Calculated properties

BiCa₂MnO₆ in C2/m, No. 12 was studied in r²SCAN (remark: not the ground state), where its volume equals 12.4 Å³/atom.